DFT results

When a free-standing (110) film of 2 cation layers cut from polar orthorhombic (Pmn21) HfO2 (indexed on a 3.4 × 5.1 × 3.8 Å cell, bare) is calculated with one-shot HSE06 on r2SCAN+rVV10 orbitals and geometries (remark: this method missed its lab check; the k-mesh can miss a band edge), the ionisation energy (from the bulk band edge, mean of both faces) is 7.96 eV.
We ran ωB97X-D3(BJ) on the transition state of the gas-phase protolysis Ir(acac)(cod) + N2H4 → Ir(NH2NH)(cod) + Hacac (singlet path; Hacac: acetylacetone (enol), acac: acetylacetonate, cod: 1,5-cyclooctadiene) and found that its magnitude of the imaginary frequency is 130 cm-1, its Ir-H distance (additional bond between the two reactants) is 2.16 Å, its Ir-H Mayer bond order (additional bond between the two reactants) is 0.19 and its total Hirshfeld charge on the first reactant's atoms is 0.06 e.
When the reaction Si-H + HF → Si-F + H2 of one molecule with one Si-H bond in silicon-rich amorphous SiN:H network in which H makes up 13% of the atoms (Si52N56H16 cell) (at one 1.48 Å bond picked as typical, with the attacked Si bonded to 1 H, 2 N and 1 Si, and the leaving H to 1 Si) is calculated with r2SCAN+rVV10 (remark: the glass is a bond-switching model), the zero-point correction to the energy of the molecule beside the bond before it reacts (relative to the free gas and the empty glass) is 0.06 eV, the zero-point correction to the transition-state energy (relative to the free gas and the empty glass) is 0.00 eV and the zero-point correction to the reaction energy (from the free gas and the empty glass, with the by-product removed to the gas) is -0.14 eV.
We ran HSE06 on Mg in an interstitial position in Si (elemental silicon) (ground-state configuration in each charge state) and found that its relaxation volume (charge 0) is 10.2 Å³.